DFT results

At the r²SCAN with a full core hole level, an O atom (of a hydroxyl; neighbours Zn at 2.04 Å (which has 4 O), Zn at 2.09 Å (5 O), In at 2.15 Å (6 O); H at 0.987 Å; 0.99 Å from the defect) at interstitial H (charge +1; as a hydroxyl; nearest metals Zn at 2.4 Å, Zn at 2.5 Å, Zn at 2.6 Å, In at 2.7 Å and Zn at 2.9 Å) in InGaZnO4 (amorphous) (remark: such values missed their lab check; a learned potential made the glass; includes a lasting rearrangement of the glass) shows an O K-edge XAS onset shift vs. the same atom in the defect-free structure of 1.88 eV and an O K-edge XAS spectral centroid relative to that of the same atom in the absence of the defect of 0.90 eV.

According to r²SCAN with half a core hole, an O atom (neighbours Ga at 1.85 Å (which has 4 O), In at 2.04 Å (5 O), In at 2.22 Å (5 O); 2.87 Å from the defect) at an O vacancy (charge +2; the missing O was bonded to 3 In; nearest metals In at 2.3 Å, In at 2.5 Å, In at 3.0 Å, In at 3.2 Å and In at 3.5 Å) in amorphous In-Ga-Zn oxide (In:Ga:Zn = 10:1:1) (remark: such values missed their lab check; a learned potential made the glass) has an O K-edge XAS onset shift vs. the same atom in the defect-free structure of -0.60 eV and an O K-edge XAS spectral centroid relative to that of the same atom in the absence of the defect of -0.06 eV.

According to r²SCAN with half a core hole, an O atom (neighbours Ga at 1.93 Å (which has 4 O), Zn at 2.00 Å (4 O), Zn at 2.00 Å (4 O), In at 2.51 Å (5 O); 2.87 Å from the defect) at an O vacancy (charge +2; the missing O was bonded to 1 In and 2 Zn; nearest metals In at 2.3 Å, Zn at 2.6 Å, Zn at 2.9 Å, Zn at 2.9 Å and Zn at 3.1 Å) in amorphous InGaZnO_x (In/Ga/Zn molar ratio 1/3/6) (remark: such values missed their lab check; a learned potential made the glass) has an O K-edge XAS onset shift vs. the same atom in the defect-free structure of -0.69 eV and an O K-edge XAS spectral centroid relative to that of the same atom in the absence of the defect of -0.22 eV.

According to r²SCAN with a full core hole, an O atom (neighbours In at 2.12 Å (which has 6 O), In at 2.14 Å (6 O), In at 2.18 Å (5 O), In at 2.28 Å (4 O); 3.66 Å from the defect) at an O vacancy (charge 0; the missing O was bonded to 3 In; nearest metals In at 1.7 Å, In at 2.0 Å, In at 2.6 Å, Zn at 3.3 Å and In at 3.6 Å) in amorphous InGaZnO_x (In/Ga/Zn molar ratio 3/1/1) (remark: such values missed their lab check; a learned potential made the glass) has an O K-edge XAS onset shift vs. the same atom in the defect-free structure of -0.08 eV and an O K-edge XAS spectral centroid relative to that of the same atom in the absence of the defect of 0.01 eV.